Simulation summary

- ZrO₂ (zirconium oxide) (Pbcn): r2SCAN meta-GGA density 5.48 g/cm^3, cohesive energy per atom 7.49 eV/atom [measured: ZrO2 (phase not stated): density 5.7 g/cm³ (298 K), cohesive energy 7.573 eV per atom (heats of formation)]
- Cu₂SnSeS₂ (Cmc2₁): r2SCAN+rVV10 equilibrium crystal shape (ECS) elongation 1.04, flatness of the minimum-surface-energy crystal shape 1.01, dominant facet family's share of the equilibrium crystal shape (ECS) area 22 %, Wulff-averaged surface energy 0.50 J/m^2, E_f of a 5 nm nanoparticle -0.307 eV/atom, equilibrium morphology sphericity 0.93